We ran DFT-LDA on the (100) Ag₄Cu surface (space group Cmcm, #63) (5.9 Å slab) (remark: doubtful: it includes the strain energy of another functional's geometry) and found that its surface energy is 1.51 J/m².
When Nb substituting for W (Nb_W) in wolframite-type magnesium wolframate (1/4 substitution) is calculated with r2SCAN meta-GGA, the net spin moment of the cell is 1 μB and the largest spin moment on one atom is 0.372 μB.
We ran r2SCAN meta-GGA on a neutral native Ti interstitial (Tiᵢ) in dititanium carbide (Ti₂C) (space group P-3m1, #164) (supercell of 27 atoms) and found that its density of states within about 0.4 eV of the Fermi level is 0.822 states/eV per atom.
When Ba₄Ca₂SnGeTe₈ (space group C2/m, #12) is calculated with HSE06 hybrid DFT, the energy of formation is -1.46 eV per atom.
We ran DFT (PBEsol) on a (100) surface slab of Rh₃Sn₄ (thickness of about 12 Å, with substitution of the outermost Rh by Ni) and found that its mean distance to the nearest neighbour is 2.570 Å, its height between the outermost atoms is 10.68 Å and its distance from a replaced site to the nearest atom of the rest of the film is 2.488 Å.
We ran r2SCAN meta-GGA on CdAlBiTe (space group Cm) and found that its shear modulus (Hill average) is 19.76 GPa, its Young's modulus (Hill average) is 51.26 GPa, its Poisson's ratio (Hill average) is 0.297, its longitudinal speed of sound in a polycrystal is 3.410 km/s, its transverse speed of sound in a polycrystal is 1.832 km/s and its elastic Debye temperature is 188.8 K.
When Ca₂AlCrF₁₀ (space group P-1, #2) is calculated with HSE06 hybrid DFT, the energy of formation is -3.70 eV per atom.
We ran r2SCAN meta-GGA on the (10-10) surface of kotulskite (PdTe) (space group P63/mmc) (7.2 Å film) and found that its mean distance to the nearest neighbour is 2.734 Å, its distance between the film's outermost nuclei is 5.768 Å and its shortest distance between two atoms is 2.717 Å.
When GeGaF5 (space group C2/c) is calculated with HSE06 hybrid DFT (remark: doubtful: it includes the strain energy of another functional's geometry), the energy of formation is -2.45 eV per atom.
When PbMn₂Cl₆ (space group P-31m, #162) is calculated with DFT (PBEsol), the net moment is 1.11 μB per atom.
When Hf substituting for Ta (12-fold site) in Ta3B2 (space group P4/mbm) (1 in 24) is calculated with DFT-LDA (remark: doubtful: the average over energy may be far from the value at the Fermi level itself, and can even change the other way), the density of states within about 0.4 eV of the Fermi level is 0.320 states/eV per atom.
We ran HSE06 hybrid DFT on the (100) ordered Cd₀.₆Zn₀.₄S surface (space group Imm2, #44) (7.9 Å slab) and found that its computed band gap is 2.92 eV.
When Pt substituting for Co (Pt_Co) in CoNi₃Ge₂Si₂ (space group Amm2, #38) (1/4 substitution) is calculated with HSE06 hybrid DFT, the density of states within about 0.4 eV of the Fermi level is 0.135 states/eV per atom.
We ran HSE06 hybrid DFT on BaSr2La4O9 (space group R3) and found that its density is 5.579 g/cm³, its mean distance to the nearest neighbour is 2.364 Å, its lattice constant a is 6.239 Å, its lattice constant c is 26.82 Å, its mean distance from Ba to its 3 nearest neighbours is 2.558 Å and its mean distance from Sr to its 3 nearest neighbours is 2.512 Å.
We ran HSE06 hybrid DFT on ScAlGe (space group I4/mmm, #139) and found that its computed band gap is 0.00 eV.
When Na4MgSiGeSe6 (space group P1) is calculated with LAK (remark: doubtful: it includes the strain energy of another functional's geometry), the energy of formation is -1.04 eV per atom.